DFT results

Task: estimate the r²SCAN+SOC result for BaPdLiGa intermetallic (R3m) (lattice fixed to that of BaPdCuGa).
Answer: density of states within about 0.2 eV of the Fermi level 0.718 states/eV per atom and mean Fermi velocity 3.537 10⁵ m/s

Task: estimate the DFT-r2SCAN result for TiPd2 (I4/mmm) (-1% uniaxial strain along [001]) (remark: without LO-TO splitting).
Answer: highest zone-center phonon 214 cm⁻¹

Task: estimate the WC result for Al3NPSb (P3m1) (remark: doubtful).
Answer: density of states within about 0.2 eV of the Fermi level 0.217 states/eV per atom

Task: estimate the DFT-r2SCAN result for hafnium nickel silicide (HfNi2Si2) (I4/mmm).
Answer: resistivity times mean free path, ρλ (along c) 7.109 10⁻¹⁶ Ω m²

Task: estimate the DFT-HSE06 result for Al2In3P4Sb (Imm2) (uniaxial strain ε = +1.6% along [100]).
Answer: lattice constant a 4.192 Å, lattice constant b 4.150 Å, lattice constant c 29.07 Å, density 4.229 g/cm³, mean distance to the nearest neighbour 2.498 Å and shortest distance from In to its first shell of neighbours 2.552 Å

Task: estimate the DFT-r2SCAN result for BaO6SeW (P3).
Answer: volume 15.9 Å³ per atom

Q: What does TM give for Ta2GeSi3 (P4/nmm)?
A: The density of states within about 0.4 eV of the Fermi level is 0.274 states/eV per atom.

Task: estimate the optPBE-vdW result for AlN (F-43m).
Answer: calculated band gap 3.48 eV
Measurements on it find a band gap of 5.34 eV (zincblende).